Computed values

The (010) surface of AlSb in Cm (8.0 Å film) was studied in PET-MAD-S 1.6 (machine-learned potential), where its γ_surf equals 0.1 J/m2.
Within GGA-PBEsol, an As1 Fe1 Mn1(10-10) slab in P-62m, no. 189 (slab thickness = 21.4 Å) is found to have a γ_surf of 1.9 J/m2.
an Au1 Hf1 Pd2(1 1 0) slab in P4/mmm, no. 123 (slab thickness = 12.1 Å) was studied in MACE-MPA-0 (machine-learned potential), where its γ_surf equals 1.1 J/m2.
a B1 Ni6 Y2(1 1 1) slab in Fm-3m, no. 225 (slab thickness = 13.4 Å) was studied in WC (remark: doubtful: it includes the strain energy of another functional's geometry), where its γ_surf equals 1.5 J/m2.
Within HISS, an Al1 Mn2 Si1(1 1 0) slab in P4/mmm, no. 123 (slab thickness = 4.1 Å) (remark: doubtful: it includes the strain energy of another functional's geometry) is found to have a γ_surf of 0.1 J/m2.
Within TM, a Pb3 S4 Sn1(10-10) slab in R-3m, no. 166 (slab thickness = 6.0 Å) (remark: doubtful: it includes the strain energy of another functional's geometry) is found to have a γ_surf of 0.5 J/m2.
a Ga1 Ni1 Zr4(1 0 0) slab in I422, no. 97 (slab thickness = 13.3 Å) was studied in GGA-PBEsol, where its γ_surf equals 2.1 J/m2.
Within rev-vdW-DF2, the (010) surface of TaRh2 in Cmmm (6.0 Å film) (remark: doubtful: it includes the strain energy of another functional's geometry) is found to have a γ_surf of 3.0 J/m2.
The (110) surface of CsInBr3 in Fm-3m (8.0 Å film) was studied in r²SCAN+rVV10, where its γ_surf equals 0.2 J/m2.
Within r²SCAN, the (110) surface of La2STe2 in Cmc21 (8.7 Å film) is found to have a γ_surf of 0.7 J/m2.
Within r²SCAN, a Ge1 O6 Ti2(0 0 1) slab in P4_2/mnm, no. 136 (slab thickness = 4.4 Å) is found to have a γ_surf of 2.4 J/m2.
Within HSE, an Au2 Cu2 Sb1 Sn1(1 0 0) slab in I4mm, no. 107 (slab thickness = 4.2 Å) (remark: doubtful: it includes the strain energy of another functional's geometry) is found to have a γ_surf of 0.6 J/m2.
Within HSE, the (100) surface of Pb4S3Se in P21/m (7.9 Å film) is found to have a γ_surf of 0.3 J/m2.
Within GGA-PBEsol, a Ga2 La1 Pd2 Sc1(10-10) slab in P-3m1, no. 164 (slab thickness = 7.7 Å) is found to have a γ_surf of 1.4 J/m2.
a Cu1 In4 Pt2(10-11) slab in R-3m, no. 166 (slab thickness = 11.0 Å) was studied in HSEsol (remark: doubtful: it includes the strain energy of another functional's geometry), where its γ_surf equals 0.9 J/m2.
a Mo8 V1(1 0 0) slab in I4/mmm, no. 139 (slab thickness = 9.3 Å) was studied in SevenNet-0 (machine-learned potential), where its γ_surf equals 3.1 J/m2.
Within HISS, the (101) surface of LaAgF4 in P4/mmm (6.6 Å film) (remark: doubtful: it includes the strain energy of another functional's geometry) is found to have a γ_surf of 0.4 J/m2.
Within GGA-PBEsol, a Cu8 Ge1(1 0 0) slab in I4/mmm, no. 139 (slab thickness = 11.4 Å) is found to have a γ_surf of 1.7 J/m2.
an In1 Pd7(1 0 0) slab in I4/mmm, no. 139 (slab thickness = 7.8 Å) was studied in GGA-PBEsol, where its γ_surf equals 1.8 J/m2.
an Au2 In1 Mg4(10-11) slab in R-3m, no. 166 (slab thickness = 11.9 Å) was studied in MACE-MPA-0 (machine-learned potential), where its γ_surf equals 0.6 J/m2.
The (010) surface of YZrSe3 in P21/m (3.8 Å film) was studied in GGA-PBEsol, where its γ_surf equals 0.5 J/m2.
Within HSE, a Hf2 In1 Rh2(1 0 0) slab in P4/mbm, no. 127 (slab thickness = 7.5 Å) (remark: doubtful: it includes the strain energy of another functional's geometry) is found to have a γ_surf of 1.9 J/m2.
a barite-type KBF4(0 0 1) slab (slab thickness = 10.5 Å) was studied in r²SCAN+rVV10, where its γ_surf equals 0.3 J/m2.
Within HSE, the (110) surface of TiNb in I4/mmm (8.2 Å film) (remark: doubtful: it includes the strain energy of another functional's geometry) is found to have a γ_surf of 1.9 J/m2.
Within GGA-PBEsol, the (110) surface of W5Cr in C2/m (8.9 Å film) is found to have a γ_surf of 4.1 J/m2.
an Ag1 Pd2 Y4(10-11) slab in R-3m, no. 166 (slab thickness = 12.6 Å) was studied in HSE (remark: doubtful: it includes the strain energy of another functional's geometry), where its γ_surf equals 1.1 J/m2.
an Au1 Ba3(1 1 0) slab in Cmcm, no. 63 (slab thickness = 12.6 Å) was studied in TM (remark: doubtful: it includes the strain energy of another functional's geometry), where its γ_surf equals 0.5 J/m2.
a Ba1 Ga4 Pt2 Rh1(10-10) slab in R-3m, no. 166 (slab thickness = 3.7 Å) was studied in GGA-PBEsol, where its γ_surf equals 1.2 J/m2.
a Co3 Fe2 Mn1(0 1 0) slab in Cmmm, no. 65 (slab thickness = 12.0 Å) was studied in HSE (remark: doubtful: it includes the strain energy of another functional's geometry), where its γ_surf equals 1.7 J/m2.
a Ni1 Pd2(0 0 1) slab in C2/m, no. 12 (slab thickness = 11.6 Å) was studied in r²SCAN (remark: doubtful: it includes the strain energy of another functional's geometry), where its γ_surf equals 1.4 J/m2.
Within LDA, an Al6 Sc2 Y1(10-10) slab in P6/mmm, no. 191 (slab thickness = 6.7 Å) (remark: doubtful: it includes the strain energy of another functional's geometry) is found to have a γ_surf of 1.5 J/m2.
The (100) surface of YRhBi2 in P4/nmm (9.0 Å film) was studied in HSE (remark: doubtful: it includes the strain energy of another functional's geometry), where its γ_surf equals 0.7 J/m2.